Computed values

We ran r²SCAN on Zr₂Ru₃Ga₂ [C2/m] and found that its interband ε2 (0.5 eV) is 32, its interband ε2 (0.75 eV) is 21, its interband ε2 (1 eV) is 20, its interband ε2 (1.25 eV) is 19, its interband ε2 (1.5 eV) is 23 and its interband ε2 (2 eV) is 22. When Y₂Fe₂C₃ [C2/m] is calculated with r²SCAN, the electrons per atom (filled shells, Y 4d) is 2.1, the electrons per atom (filled shells, Fe 3d) is 6.7, the band centre from the Fermi level (filled shells, Fe 3d) is -2.81 eV, the electrons per atom (filled shells, C 2p) is 3.3 and the band centre from the Fermi level (filled shells, C 2p) is -4.02 eV. When BiAlO₃ [R3m] is calculated with r²SCAN, the mean Bader charge (Bi) is 1.95 e, the mean Bader charge (Al) is 2.60 e and the mean Bader charge (O) is -1.52 e. We ran r²SCAN on Pu₃GeC [P6₃/mmc] and found that its site moments (Pu) is 4.46 μB, its site moments (Ge) is -0.33 μB and its site moments (C) is -0.35 μB. When TiV3C2As2 [P3m1] is calculated with r²SCAN, the unscreened plasma energy of free electrons is 3.18 eV, the least unscreened plasma energy over polarisations is 3.08 eV, the lowest plasmon is 22.04 eV, the plasmonic quality −ε1/ε2 at 633 nm is 0.07, the sunlight absorbed by an opaque piece is 43 % and the daylight through a 10 nm film is 27 %. When YPd₁₄Au [P4/mmm] is calculated with r²SCAN, the reflectance (450 nm) is 58 %, the reflectance (550 nm) is 63 %, the reflectance (633 nm) is 67 % and the reflectance (650 nm) is 69 %. When Cr₂Ti₃Sb(PO₄)₆ [P1] is calculated with r2SCAN+U shifted to the HSE06 gap, the refractive index at long wavelengths is 1.86, the electronic permittivity is 3.45, the refractive index at 589 nm is 1.92, the birefringence at long wavelengths is 0.068, the birefringence at 589 nm is 0.189 and the onset of direct absorption at 1 per μm is 1.84 eV. We ran r2SCAN+U on Na₂CuVF₇ [Pnma] and found that its electron mass (along b) is 2.0 m_e, its electron mass (along a) is 26 m_e and its electron mass (along c) is 46 m_e. We ran r2SCAN+U on BiCu₃Co₄O₁₂ [Im3̄] and found that its formation energy is -0.97 eV/atom. When Tl₂AgSbSe₄ [C2] is calculated with r2SCAN+rVV10, the energy above hull is 41 meV/atom, the cohesive energy is 2.96 eV/atom, the density is 6.77 g/cm³ and the formation energy with spin-orbit coupling is -0.235 eV/atom. When V₃WRu₂ [P4/mmm] is calculated with r²SCAN, the mean Bader basin volume (V) is 9.5 Å³, the mean Bader basin volume (W) is 17.8 Å³ and the mean Bader basin volume (Ru) is 18.0 Å³. When Ca₂Ni₃ZnSi₄ [P4̄m2] is calculated with r²SCAN, the absorption of a small sphere in water (400 to 700 nm) is 26 μm²/μm³ and the absorption of a small sphere in water (700 to 1350 nm) is 5.9 μm²/μm³. We ran r2SCAN+rVV10 on Ba₂Mg₃AgBi₄ [P4̄m2] and found that its volume is 30.9 Å³/atom. We ran r²SCAN on MoZn [I4/mmm] and found that its mean Bader basin volume (Mo) is 16.2 Å³ and its mean Bader basin volume (Zn) is 13.4 Å³. When Zr₂Pd₃Au₂ [C2/m] is calculated with r²SCAN, the absorption of a small sphere in water (400 to 700 nm) is 10 μm²/μm³ and the absorption of a small sphere in water (700 to 1350 nm) is 4.1 μm²/μm³. We ran r2SCAN+U on Ba₂Cu₇(AsO₄)₆ [P1̄] and found that its electrons per atom (filled shells, As 4p) is 1.2, its band centre from the valence band top (filled shells, As 4p) is -4.87 eV, its electrons per atom (filled shells, O 2p) is 5.1 and its band centre from the valence band top (filled shells, O 2p) is -2.70 eV. We ran r2SCAN+rVV10 on Co₂MnTe₆ [C2/m] and found that its mean Bader basin volume (Co) is 11.9 Å³, its mean Bader basin volume (Mn) is 11.9 Å³ and its mean Bader basin volume (Te) is 30.8 Å³. When Ca2MgPoO6 [P21/c] is calculated with r²SCAN, the electrons per atom (filled shells, Po 6p) is 1.3, the band centre from the valence band top (filled shells, Po 6p) is -4.28 eV, the electrons per atom (filled shells, O 2p) is 5.2 and the band centre from the valence band top (filled shells, O 2p) is -1.46 eV. We ran r²SCAN on Pt₄InB [C2/c] and found that its states at the Fermi level per eV per atom of its element (Pt 5d) is 0.30, its states at the Fermi level per eV per atom of its element (In 5s) is 0.084, its states at the Fermi level per eV per atom of its element (In 5p) is 0.23 and its states at the Fermi level per eV per atom of its element (B 2p) is 0.17. When Ti3Rh12Sn [P4/mmm] is calculated with r²SCAN, the mean Bader basin volume (Ti) is 8.9 Å³, the mean Bader basin volume (Rh) is 15.6 Å³ and the mean Bader basin volume (Sn) is 14.1 Å³. We ran HSE on Tl₂VSe₂F [P2₁/m] and found that its calculated band gap is 1.24 eV. When CeAg₂Cl₈ [C2/c] is calculated with r2SCAN+rVV10, the energy above hull is 78 meV/atom, the cohesive energy is 3.21 eV/atom and the density is 3.58 g/cm³. When Li₂AgPaS₄ [P2/m] is calculated with r²SCAN, the band centre from the valence band top (filled shells, S 3p) is -3.00 eV. We ran r²SCAN on TiAu₆Al [C2/m] and found that its calculated band gap with spin-orbit coupling is 0.00 eV. When Tl₃YAs₂O₆ [P3̄m1] is calculated with r²SCAN, the calculated band gap is 2.95 eV. When CuSc₂(P₂O₇)₂ [P2₁/c] is calculated with HSE, the sizes of the largest moments within atomic spheres (Cu) is 0.77 μB. We ran r2SCAN+U on BaLaCoO₄ [Cm] and found that its nearest neighbours (Co–O) is 1.96 Å, its nearest neighbours (La–O) is 2.41 Å and its nearest neighbours (Ba–O) is 2.56 Å. When Ag3PuBr2F6 [C2/m] is calculated with r2SCAN+U, the energy above hull is 94 meV/atom and the density is 5.82 g/cm³. We ran r²SCAN on Zr6O11 [Pmm2] and found that its electron effective mass is 1.80 m_e. When Ca₄Zn [I4/mmm] is calculated with r²SCAN, the shear modulus is 14.1 GPa, the Young's modulus is 34.9 GPa, the Poisson ratio is 0.24, the density is 2.13 g/cm³, the hydrostatic bulk modulus is 22.0 GPa and the universal anisotropy index is 0.43. We ran r²SCAN on Pt6Cu5B [Immm] and found that its states at Fermi level with spin-orbit coupling is 0.48 per eV per atom and its cohesive energy with spin-orbit coupling is 4.82 eV/atom. When BaSr(CN₂)Br₂ [Cm] is calculated with r²SCAN, the mean Bader basin volume (Ba) is 26.6 Å³, the mean Bader basin volume (Sr) is 19.4 Å³, the mean Bader basin volume (C) is 7.1 Å³, the mean Bader basin volume (N) is 19.5 Å³ and the mean Bader basin volume (Br) is 39.8 Å³.